Computed values

Formula, Space group, Method, mh* (harmonic average over directions) [m0]
Al4GaP2As3, #160, r²SCAN, 0.268
SnMg3Se4, #121, r2SCAN+D3(BJ), 0.736